DFT results

Na3Ag3NiF8 (sodium silver nickel fluoride) (R-3m) by r2SCAN+U -> average electron effective mass 0.62 m_e
K3BeCl5 (potassium beryllium chloride) (I4/mcm) by r2SCAN+rVV10 -> mean Bader effective charge QB of K 0.86 e, mean Bader effective charge QB of Be 1.72 e, mean Bader effective charge QB of Cl -0.86 e